DFT results

amorphous Al2O3 film surface with an areal OH density of 7.2/nm², reaction PhPO3H2 → C6H6O3P* + H* (by O-H scission; PhPO3H2 = phenylphosphonic acid), 1.11 nm² surface unit cell, gas-phase pressure of 10 Pa by transition-state theory on rev-vdW-DF2//r2SCAN+rVV10 (remark: this method missed its lab check on sticking probabilities; a lower path may exist; includes a surface proton's move; one patch of a glass that a learned potential made; other bonds change too; the product can fall back, so it assumes a further step that takes 1 s; the slab has a lower form; with estimated vibrations) => log₁₀ of the net reaction rate per surface site (s⁻¹) at 150 °C, side reactions ignored -0.7, log₁₀ of the net reaction rate per surface site (s⁻¹) at 250 °C, side reactions ignored -0.3, log₁₀ of the net reaction rate per surface site (s⁻¹) at 350 °C, side reactions ignored -0.1, log₁₀ of the net reaction rate per surface site (s⁻¹) at 450 °C, side reactions ignored -0.4